- cubic As1 Bi2 Ca6 N1 (Fm-3m, #225): MACE-MPA-0 (machine-learned potential) bulk modulus 49 GPa
- cubic Co2 Mg1 (Fd-3m, #227): GGA-PBEsol formation energy 0.03 eV per atom
- tetragonal Ag2 S2 Sr1 (I4/mmm, #139): HSE06 calculated smallest direct gap 1.712 eV
- ZnSnP14 (Pnma), +3% uniaxial strain along [010]: HSE06 volume 21.5 Å³ per atom
- monoclinic Ge4 Pd3 Ru1 (Pm, #6): GGA-PBEsol density of states within about 0.2 eV of the Fermi level 0.339 states/eV per atom
- tetragonal Bi2 Hf2 Pd1 Ru1 (I-42d, #122): r²SCAN volume 22.0 Å³ per atom
- HfZrTi2Ni2Ru2 (P-4m2): r²SCAN elastic constant C33 217.7 GPa, elastic constant C44 57.47 GPa, Poisson's ratio (Hill average) 0.390, longitudinal speed of sound in a polycrystal 5.096 km/s, transverse speed of sound in a polycrystal 2.168 km/s, elastic Debye temperature 293.5 K
- orthorhombic La4 Rh1 Zn3 (Pmm2, #25): PBEsol+DMFT largest lasting moment of a d shell in the paramagnet 0.038 μB, largest instantaneous moment of a d shell 1.181 μB, mass enhancement of the quasiparticles 1.006
- tetragonal Au3 Ga4 Sr2 Zn1 (P-4m2, #115): MVS density of states within about 0.2 eV of the Fermi level 0.389 states/eV per atom
- orthorhombic Au2 K2 Sn1 Te4 (C222, #21): HSE06 calculated band gap 0.73 eV
- orthorhombic Ga6 Ta5 (Cmmm, #65), under 10 GPa: GGA-PBEsol volume 15.3 Å³ per atom
- tetragonal Al2 Cr1 Mn1 Pt4 (P4/mmm, #123): r²SCAN (remark: not the ground state) elastic constant C13 161.0 GPa, elastic constant C33 272.2 GPa, elastic constant C44 104.0 GPa, largest spin moment on one atom 4.083 μB, orbital moment of the most magnetic element 0.038 μB, Poisson's ratio (Hill average) 0.317
- rhombohedral silver bismuth ditelluride (AgBiTe<sub>2</sub>) (R-3m, #166), R-3m starting geometry: RPA@r2SCAN formation energy -0.15 eV per atom
- hexagonal Co1 Ru1 Ta1 (P6<sub>3</sub>/mmc, #194): BEEF-vdW formation energy -0.28 eV per atom
- rhombohedral Fe1 Hf2 N1 (R3m, #160): MACE-MPA-0 (machine-learned potential) bulk modulus 127 GPa
- trigonal ordered Cd<sub>0.25</sub>Mg<sub>0.75</sub>S<sub>0.625</sub>Te<sub>0.375</sub> (P3m1, #156), (0001) plane strained biaxially by +1%: HSE06 strain normal to the (0001) plane -0.786 %